Calculated properties

crystal & space group & system & experiment & method & remark & electron effective mass [m₀] \\
\hline
K2 Nb1 O4 Rb1 & I$\bar{4}$2m & - & - & HISS & - & 0.60 \\
Ag$_4$Zn$_4$Al$_3$GaTe$_{12}$ & #1 & - & - & r²SCAN & - & 0.14 \\
La3BiIn4O12 & Pm & - & - & revTPSS & - & 1.12 \\
Sc$_2$O$_2$ClBr & #25 & ultrathin sheet, 1 layer & - & r2SCAN+D3(BJ)-ATM & - & 1.17 \\
PbZnSeTe & #156 & ultrathin sheet, 2 layers & - & SOGGA & - & 0.09 \\
ordered AlP$_{0.2}$As$_{0.8}$ & #44 & - & - & SCAN & doubtful & 0.32 \\
Ca$_3$PbGe$_2$O$_8$ & #5 & - & - & GGA-PBEsol & doubtful & 1.64 \\
Nb2O5 & Pbam & - & Nb2O5 (α): electron mass 4 m_e (oxygen-deficient, n-type, Seebeck effect) & r²SCAN & doubtful & 0.77 \\
ordered GaP$_{0.6}$As$_{0.4}$ & #44 & - & - & rSCAN & doubtful & 0.10 \\
Al$_2$Ge$_2$O$_7$ & #227 & - & - & r²SCAN & - & 0.30 \\
LaHfSbO$_6$ & #149 & - & - & GGA-PBEsol & - & 0.53 \\
VSe$_2$H & #160 & - & - & vdW-DF3-opt1 & - & 0.80 \\
K4Pt2TeSe3 & Cm & - & - & r²SCAN & doubtful & 0.49 \\
Rb$_2$PoCl$_6$ & #87 & - & - & r²SCAN & - & 0.75 \\
Ag$_3$ICl$_2$Br$_6$ & #12 & - & - & r2SCAN+D3(BJ) & - & 0.26 \\
iridium triiodide & #12 & - & - & rVV10 & doubtful & 0.74 \\
ordered InTe$_{0.5}$Se$_{0.5}$ & #164 & ultrathin sheet, 2 layers & - & TASK & - & 0.20 \\
Ga$_2$AlAsSe$_3$ & #8 & - & - & r²SCAN & - & 0.13 \\
Ti$_2$SnO$_6$ & #162 & - & - & optPBE-vdW & - & 0.82 \\
ScGeBiTe$_4$ & #160 & - & - & optB88-vdW & - & 0.50 \\
Ba2Mg2AsPO & Cmcm & - & - & GGA-PBEsol & doubtful: the gap is so narrow that the bands may be inverted & 0.14 \\
ScSbSe$_2$S & #6 & - & - & BEEF-vdW & - & 0.77 \\
In3AlSbAs3 & Amm2 & - & - & r²SCAN & doubtful: the gap is so narrow that the bands may be inverted & 0.03 \\
In$_2$Al$_2$PSb$_3$ & #8 & - & - & r2SCAN+D3(BJ)-ATM+SOC & - & 0.09 \\